DFT results

With r2SCAN, we obtain for Ca$_{3}$InAs$_{3}$ [Pnma] a volume of 25.9 Å³ per atom.
Calculations on CaMnNi$_{4}$As$_{4}$ [I-4m2] with r2SCAN+rVV10 yield a formation energy of -0.44 eV per atom.
Calculations on MgCdS2 [F-43m] with r2SCAN+rVV10 yield a volume of 23.8 Å³ per atom.
With vdW-DF3-opt2, we obtain for Au$_{3}$SBr [R3m] a net magnetic moment of 0.00 μB per atom.
With r2SCAN, we obtain for Ca$_{4}$La$_{3}$Au$_{3}$ [P6$_{3}$mc] a formation energy of -0.54 eV per atom.
Calculations on ErYbVO4 [P-421m] with r2SCAN+U (remark: 4f moments left out; the magnetic order is undecided) yield a largest atomic moment of 1.66 μB, a magnetisation of 0.27 T, a size of the spin polarisation at Fermi level of 100 % and a lead of parallel spins over the best other order of 0.0 meV per magnetic atom.
Calculations on BaNi3As3 [Pm-3] with r2SCAN yield a density of 6.62 g/cm³, an energy above competing phases of 39 meV/atom, a cohesive energy of 4.10 eV/atom and a states at Fermi level of 0.84 per eV per atom.
Calculations on LaCoO3 [R-3c] with r2SCAN yield a density of 7.41 g/cm³. In experiments on LaCoO3 (R-3c), the density is 7280 kg/m³ (298 K, from lattice constants).
Calculations on Ni$_{7}$O$_{8}$ [Fm-3m] (double counting: fixed, kelvin: 600) with PBEsol+DMFT at 600 K with no U on the anions and a fixed double counting, paramagnetic yield a paramagnet's gap by DMFT of 0.3 eV, a paramagnet's largest lasting local moment along one axis by DMFT of 1.6 μB and a largest instantaneous local moment along one axis by DMFT of 1.67 μB.
Calculations on MoCrC [Pna2$_{1}$] with r2SCAN yield a size of the spin polarisation at Fermi level of 0.0 %.
With r2SCAN, we obtain for BaTiGeO5 [C2/c] a density of 5.15 g/cm³ and a cohesive energy of 5.90 eV/atom.
Calculations on NaMn4O8 [I4/m] with r2SCAN yield a formation energy of -2.04 eV per atom.
Calculations on LiThON [R-3m] with r2SCAN yield a formation energy of -2.30 eV per atom.
With rev-vdW-DF2, we obtain for RbSnClF$_{2}$ [Cm] a volume of 25.1 Å³ per atom.
With a test of r2SCAN+U's magnetic order (no splitting calculated), we obtain for Ba2CaCuFe2F14 [C2/c] a mean altermagnetic splitting in HSE06 of 0.000 eV.
With r2SCAN+rVV10, we obtain for Tl$_{2}$Al$_{4}$Te$_{9}$ [C2/m] a density of 5.82 g/cm³, an energy above competing phases of 14 meV/atom and a cohesive energy of 3.27 eV/atom.
With HSE06, we obtain for elpasolite K$_{2}$NaScF$_{6}$ a computed least direct gap of 9.18 eV.
With r2SCAN+U, we obtain for NiMn(BO$_{3}$)F [Pna2$_{1}$] a computed band gap of 3.17 eV.
Calculations on BaTi$_{2}$Se$_{4}$ [P-1] with r2SCAN yield a largest atomic moment of 0.86 μB, a magnetisation of 0.13 T, a size of the spin polarisation at Fermi level of 100 % and a lead of parallel spins over the best other order of 5 meV per magnetic atom.
Calculations on Li$_{3}$VS$_{4}$ [P-43m] with evGW0 from r2SCAN yield a least direct gap by evGW0 of 4.81 eV.
With PBE, we obtain for Fe$_{2}$(PO$_{4}$)F$_{3}$ [C2] a computed band gap of 1.61 eV.
With r2SCAN+rVV10, we obtain for Cs$_{2}$AgCl$_{3}$ [Pnma] a net magnetic moment of 0.00 μB per atom.
Calculations on monoclinic iron(III) phosphate with r2SCAN+U yield a shear modulus of 30 GPa and a Young's modulus of 78 GPa.
With PBE, we obtain for rubidium hexabromotitanate(IV) [Fm-3m] a volume of 35.0 Å³ per atom.